Computed values

formula  space group  case  theory  remark  result  experimental value
D03 Mn3Ge  -  -  DFT-PBEsol  doubtful  DOS within ~0.2 eV of E_F 0.736 states/eV per atom; mean Fermi velocity ⟨v_F⟩ 1.884 10⁵ m/s; spin polarisation in the vicinity of the Fermi level 86.63 %; largest local spin magnetic moment μ_spin 2.570 Bohr magnetons; structural energy difference relative to the P63/mmc form -74.48 meV atom⁻¹  Mn3Ge (hexagonal, P63/mmc): ordered moment 2 μB (for Mn, neutron diffraction)
ZrSSe  -  sheet, +3% biaxial strain in its plane  DFT-r2SCAN  -  effective mass of electrons 0.60 m_0  -
CaPbNb2O6  P4/mmm  -  DFT-PBE  doubtful: it includes the strain energy of another functional's geometry  formation energy from the elements -2.35 eV per atom  -
Hf2Nb2TiC5  I4mm, no. 107  external pressure of 4 GPa  DFT-PBEsol  -  DOS within ~0.2 eV of E_F 0.277 states/eV per atom  -